First-principles data

| Crystal | Case | Functional | Remark | O 1s core-level shift (CLS) from the mean O binding energy in the pristine film [eV] |
|---|---|---|---|---|
| a-InGaZnO₄ | O atom (of a hydroxyl; neighbours Ga at 1.89 Å (which has 4 O), In at 2.25 Å (6 O); H at 0.984 Å; 0.98 Å from the defect) at interstitial H (charge -1; as a hydroxyl; nearest metals Ga at 2.5 Å, In at 2.7 Å, In at 2.9 Å, In at 2.9 Å and Zn at 3.0 Å) | r²SCAN ΔSCF | a learned potential made the glass; it may ionize in a larger cell; metals trap two of the electrons, and in HSE06 such forms are almost never as stable as charge +1; includes a lasting rearrangement of the glass; without the cell's charged background, about 0.2 eV higher per unit of positive charge | 1.11 |